Simulation summary

karrooite (MgTi2O5) [Cmcm] / DFT (r2SCAN) / energy released on reacting with solid Si: 0.84 eV per Si atom / first-step mass gain due to Si uptake: 5.6 %
Ba3Nb2O9Sr [P6_3/m] / DFT (r2SCAN) / energy released on reacting with solid Si: 1.65 eV per Si atom / first-step mass gain due to Si uptake: 7.1 %
orthorhombic CaTiO3 [Pnma] / DFT (r2SCAN) / energy released on reacting with solid Si: 0.40 eV per Si atom / first-step mass gain due to Si uptake: 23.6 %
B2O6TiZn [C2/c] / DFT (r2SCAN) (remark: the crystal is unstable) / energy released on reacting with solid Si: 3.39 eV per Si atom
M'-type LuO4Ta / DFT (r2SCAN) / energy released on reacting with solid Si: 0.73 eV per Si atom / first-step mass gain due to Si uptake: 12.4 %
Al4NpPt15 [P4/m], species: Si / DFT (r2SCAN) / energy released on reacting with solid Si: 1.99 eV per Si atom / first-step mass gain due to Si uptake: 1.7 %
MgO6Ti2Zn [R-3] / DFT (r2SCAN) (remark: the crystal is unstable) / energy released on reacting with solid Si: 2.52 eV per Si atom
Th2Ta6O19 [P63/mcm] / DFT (r2SCAN) (remark: the crystal is unstable) / energy released on reacting with solid Si: 0.92 eV per Si atom
ErTaO4 [P2/c] / DFT (r2SCAN) / energy released on reacting with solid Si: 0.68 eV per Si atom / first-step mass gain due to Si uptake: 12.6 %
YbTaO4 [C2/c] / DFT (r2SCAN) / energy released on reacting with solid Si: 1.57 eV per Si atom / first-step mass gain due to Si uptake: 2.0 %
ThTi2O6 [C2/m] / DFT (r2SCAN) / energy released on reacting with solid Si: 0.94 eV per Si atom / first-step mass gain due to Si uptake: 3.0 %
M'-O4TaY / DFT (r2SCAN) / energy released on reacting with solid Si: 0.67 eV per Si atom / first-step mass gain due to Si uptake: 15.6 %